With r2SCAN shifted to the HSE06 gap, we obtain for CrSn3(PO4)6 in R3 a theoretical offset of the absorption onset above the band gap of 0.03 eV, a direct absorption onset at α = 10 μm⁻¹ of 1.82 eV, a direct optical absorption coefficient α at λ = 589 nm of 23 per μm and a limiting efficiency of a 0.5-micrometre-thick solar cell based on the direct absorption spectrum of 29.2 %.
Calculations on O7Pb4Rb2 in P-1 with r²SCAN yield an elastic stiffness constant C44 of 7.3 GPa, an elastic stiffness constant C55 of 26.9 GPa, an elastic stiffness constant C66 of 17.9 GPa, an elastic stiffness constant C14 of 0.3 GPa, an elastic stiffness constant C15 of 0.2 GPa and an elastic stiffness constant C16 of 0.1 GPa.
Calculations on Mn3Ru3V2 in R3m with r²SCAN yield an average QTAIM atomic volume of V of 9.8 Å³, an average QTAIM atomic volume of Mn of 11.5 Å³ and an average QTAIM atomic volume of Ru of 17.9 Å³.
With r²SCAN, we obtain for CeCoGe3 in I4mm a shear modulus of 55.6 GPa, a modulus of elasticity of 141 GPa, a ν of 0.27, a density ρ of 7.66 g/cm3, a bulk modulus of 102 GPa and a universal anisotropy factor A_U of 0.12.
Calculations on Au5Pd6Sb in Immm with r²SCAN yield an electric field gradient V_zz at Sb of -9.77 ×10²¹ V/m², an electric field gradient asymmetry η at the antimony nucleus of 0.58, a magnitude of the Sb quadrupole coupling constant of 128 MHz and a highest Sb NQR frequency of 36.4 MHz.
Calculations on Ca5P6Sn2 in Pbam with r²SCAN yield an elastic stiffness constant C11 of 101 GPa, an elastic stiffness constant C12 of 21.6 GPa, an elastic stiffness constant C13 of 19.6 GPa, an elastic stiffness constant C22 of 114 GPa, an elastic stiffness constant C23 of 28.9 GPa and an elastic stiffness constant C33 of 120 GPa.
With r2SCAN+rVV10, we obtain for PtTe6V2 in C2/m an ω_p of 2.03 eV, a Fermi-surface rms average of v_F of 2.58 ×10⁵ m/s, a bulk resistivity × electron mean free path of 34.1 ×10⁻¹⁶ Ω m², a ħω_p,min of 1.41 eV, a ħω_p (max) of 2.65 eV and an electrical resistivity times electron mean free path (ρ·λ) for transport along the best axis of 19.9 ×10⁻¹⁶ Ω m².
Calculations on Mn2S6Ti in C2/m with r2SCAN+rVV10 yield a heat of formation of -1.0 eV/atom.
Calculations on La2Ru2Ga in C2/c with r²SCAN yield a mean imaginary part of the interband dielectric function from 800 to 2500 nm of 34.
Calculations on YCo2RuC in P4/mmm with r²SCAN yield a shear modulus of 89.2 GPa, a modulus of elasticity of 228 GPa, a ν of 0.28, a density ρ of 8.27 g/cm3, a bulk modulus of 171 GPa and a universal anisotropy factor A_U of 0.27.
With r2SCAN+U, we obtain for Ba3Cr4F20Na2 in P21/c a heat of formation of -3.5 eV/atom.
Calculations on RaNiAtO6 in C2 with r2SCAN+U yield a theoretical smallest direct gap of 0.98 eV and a theoretical fundamental gap including spin–orbit effects of 0.88 eV.